formula & symmetry & case & functional & remark & result \\
\hline
MgScNO & P4/mmm & -1.2% [001] uniaxial strain & SCAN & - & E_strained − E_unstrained 1.803 meV per atom; σ_uniaxial (tensile > 0) -4.325 GPa \\
Sc4As3S & Cmmm & biaxially strained by -1% in the (001) plane & PET-MAD-S 1.6 (machine-learned potential) & - & E_strained − E_unstrained 2.159 meV per atom; average in-plane stress (tensile positive) -1.801 GPa \\
Sr2Lu2Cu2Se3S3 & Cm & +1.5% [010] uniaxial strain & DFT-r2SCAN & - & E_strained − E_unstrained 1.833 meV per atom; σ_uniaxial (tensile > 0) 1.736 GPa \\
TiRuFeGe & F-43m & -1.5% [001] uniaxial strain & DFT-r2SCAN & - & E_strained − E_unstrained 3.151 meV per atom; σ_uniaxial (tensile > 0) -5.285 GPa \\
ZrO2 & P42/nmc & +3% shear strain between [100] and [001] & PET-OMat-S+D3(BJ) (machine-learned potential) & - & E_strained − E_unstrained 0.977 meV per atom; tangential stress 0.919 GPa \\
Sc2S2Te & Immm & +4.5% biaxial strain in the (100) plane & DFT-r2SCAN & - & E_strained − E_unstrained 35.50 meV per atom; average in-plane stress (tensile positive) 4.599 GPa \\
wolframite-type ScNbO4 & P2/c & (001) in-plane biaxial strain of +3%, no out-of-plane cell relaxation & r2SCAN-L & - & E_strained − E_unstrained 23.28 meV per atom; average in-plane stress (tensile positive) 10.66 GPa \\
Cs2MgH4 & I4/mmm & biaxially strained by +2.4% in the (100) plane & DFT-r2SCAN & - & E_strained − E_unstrained 2.206 meV per atom; average in-plane stress (tensile positive) 0.710 GPa \\
CdGa2O4 & P-42m & biaxially strained by +1.2% in the (001) plane & SevenNet-0 (machine-learned potential) & - & E_strained − E_unstrained 1.588 meV per atom; average in-plane stress (tensile positive) 1.411 GPa \\
Sn4SiGe5 & Imm2 & (010) in-plane biaxial strain of -3%, no out-of-plane cell relaxation & DFT-HSE06 & - & E_strained − E_unstrained 24.27 meV per atom; average in-plane stress (tensile positive) -5.054 GPa \\
AgAlSe2 & P3m1 & -0.75% uniaxial strain along [1-100] & PBEsol+D3(BJ) & - & E_strained − E_unstrained 0.328 meV per atom; σ_uniaxial (tensile > 0) -0.668 GPa \\
Sc3AlSi2 & Immm & +1.12% [100]/[010] shear strain & SevenNet-0 (machine-learned potential) & - & E_strained − E_unstrained 0.378 meV per atom; tangential stress 0.572 GPa \\
GeSi3C4 & P-4m2 & +3% [001] uniaxial strain, lateral dimensions fixed & DFT-r2SCAN & - & E_strained − E_unstrained 11.61 meV per atom; σ_uniaxial (tensile > 0) 11.49 GPa \\
SnO & Pmn2_1 & +3.6% [100]/[001] shear strain & rev-vdW-DF2 & doubtful: it relaxed to a cell whose proportions differ from the given one's by over 8% & E_strained − E_unstrained 1.483 meV per atom; tangential stress 0.679 GPa \\
AgCuGa2O4 & P-6m2 & (0001) in-plane biaxial strain of -3.6%, no out-of-plane cell relaxation & DFT-PBEsol & - & E_strained − E_unstrained 33.77 meV per atom; average in-plane stress (tensile positive) -14.34 GPa \\
Li3N & Pm-3m & -1.5% uniaxial strain along [001] & DFT-r2SCAN & - & E_strained − E_unstrained 1.773 meV per atom; σ_uniaxial (tensile > 0) -2.221 GPa \\
CdIn2S4 & I-42m & +3% shear strain between [001] and [100] & DFT-r2SCAN & - & E_strained − E_unstrained 1.546 meV per atom; tangential stress 0.637 GPa \\
ZnAl4Sb4S & R3m & +1.12% [0001]/[1-100] shear strain & DFT-PBEsol & - & E_strained − E_unstrained 0.265 meV per atom; tangential stress 0.276 GPa \\
AlBN2 & P3m1 & biaxially strained by -1% in the (0001) plane & PET-MAD-S 1.6 (machine-learned potential) & - & E_strained − E_unstrained 3.099 meV per atom; average in-plane stress (tensile positive) -6.187 GPa \\
Cu2Ga2STe3 & C2 & +3.6% [100]/[010] shear strain & DFT-r2SCAN & - & E_strained − E_unstrained 4.255 meV per atom; tangential stress 1.521 GPa \\
HfZrS4 & C2/m & -4.5% [010] uniaxial strain, lateral dimensions fixed & r2SCAN+D3(BJ) & - & E_strained − E_unstrained 23.61 meV per atom; σ_uniaxial (tensile > 0) -7.520 GPa \\
Ba6Sr2MgCa3 & Imm2 & +1.5% [100] uniaxial strain & DFT-PBEsol & - & E_strained − E_unstrained 0.316 meV per atom; σ_uniaxial (tensile > 0) 0.163 GPa \\
InAl3Sb2P2 & P3m1 & +0.5% [1-100] uniaxial strain & DFT-PBEsol & - & E_strained − E_unstrained 0.175 meV per atom; σ_uniaxial (tensile > 0) 0.436 GPa \\
InAl2NAs2 & P3m1 & -1.5% biaxial strain in the (0001) plane & DFT (LDA) & - & E_strained − E_unstrained 5.067 meV per atom; average in-plane stress (tensile positive) -2.821 GPa \\